Simulation summary

rev-vdW-DF2 gives CH₃CH₂OH(ads) → CH₃CHOH(ads) + H(ads) on Ru(0001) with 1.3 nm⁻² of preadsorbed hexafluoroacetylacetonate (1.59 nm² cell, hfac: hexafluoroacetylacetonate) (remark: this method missed its lab check on clean surfaces' barriers; the clean surface's cell may differ in width) a coverage-induced shift of the transition-state energy from its clean-surface value, both relative to the gas phase of -0.29 eV. RPBE//rev-vdW-DF2 predicts that the elementary step RuCl₂(CO)₃* ⟶ RuCl₂(CO)₂* + CO* on RuAl(100) (Al termination) precovered with 3.7 C₂H₅/nm² (lateral cell area: 1.07 nm²) (remark: it binds differently on the clean surface) has a coverage-induced shift of the transition-state energy from its clean-surface value, both relative to the gas phase of 2.16 eV. RPBE//rev-vdW-DF2 predicts that Rh(acac)(CO)₂(ads) → Rh(CH₃C(O)CHC(CH₂)O)(CO)₂(ads) + H(ads) on Rh(211) at a preadsorbed B coverage of 11.2 nm⁻² (1.78 nm² cell, acac: acetylacetonate) (remark: it binds differently on the clean surface) has a coverage-induced shift of the transition-state energy from its clean-surface value, both relative to the gas phase of 0.56 eV. optB88-vdW//rev-vdW-DF2 gives Si₃H₈(ads) → SiH₃SiH₂(ads) + SiH₃(ads) on Mo₃Si(110) (Si termination, F precoverage 14.8 nm⁻²) (lateral cell area: 1.35 nm²) (remark: the same calculation in rev-vdW-DF2 missed its lab check on clean surfaces' barriers; the layer has a lower arrangement that the search missed; the surface itself rearranges; counts from the reactant's rearranged layer; the top may be too high, as its layer is in a higher form than the reactant's; may include a further rebuilding of the surface; the barrier may be too low, as DFT didn't follow the whole path; an earlier saddle may be higher; it binds differently on the clean surface) a coverage-induced shift of the transition-state energy from its clean-surface value, both relative to the gas phase of 4.16 eV. rev-vdW-DF2 gives the reaction chd* → cyclo[CH2CHCHCHCHCH]* + H* on Mo(110) precovered with 1.1 PhMe per nm² (1.75 nm² cell, chd: 1,3-cyclohexadiene) (remark: this method missed its lab check on clean surfaces' barriers; the clean surface's cell may differ in width) a coverage-induced shift of the transition-state energy from its clean-surface value, both relative to the gas phase of 0.16 eV. RPBE//rev-vdW-DF2 predicts that AlH(CH₃)₂(ads) → AlH(CH₃)(ads) + CH₃(ads) on Al₃Ta(110) (Al termination, I precoverage 5.7 nm⁻²) (lateral cell area: 1.4 nm²) (remark: the layer rearranges into a higher form than its reference, and a lower one may exist; only an estimate, as no saddle converged; it binds differently on the clean surface; further bonds break past the saddle) has a coverage-induced shift of the transition-state energy from its clean-surface value, both relative to the gas phase of 0.70 eV. rev-vdW-DF2 predicts that the reaction Ir(hfac)(CO)2* + O* → Ir(CF3C(O)CC(CF3)O)(CO)2* + OH* on Ir(111) precovered with 5.0 O per nm² (1.61 nm² cell, hfac: hexafluoroacetylacetonate) (remark: this method missed its lab check on clean surfaces' barriers; the clean surface's cell may differ in width) has a coverage-induced shift of the transition-state energy from its clean-surface value, both relative to the gas phase of 1.10 eV. rev-vdW-DF2 gives the reaction Sc(Me-amd)Cp2* → ScCp2* + Me-amd* on Al/Sc-terminated Al3Sc(111) precovered with 10.3 Sc per nm² (2.03 nm² cell, Me-amd: N,N'-dimethylacetamidinate) (remark: this method missed its lab check on clean surfaces' barriers; the barrier may be far too high, as the path may not begin at the reactant's lowest pose; it binds differently on the clean surface; the clean surface's value is doubtful) a coverage-induced shift of the transition-state energy from its clean-surface value, both relative to the gas phase of -2.05 eV.